Crystal, System, Functional, Remark, Mean reaction energy (from zero up to this coverage) [eV], Mean reaction energy (from 2.6 per nm² up to this coverage) [eV]
"mixed Cl/F-terminated Si(111), made from the one-Cl-per-top-Si-atom surface by replacing 5.2 Cl per nm² with F", "reaction Cl(surface) + HF(g) → F(surface) + HCl(g), 1.15 nm² cell", r2SCAN+rVV10, this method missed its lab check on metals, -0.17, -0.17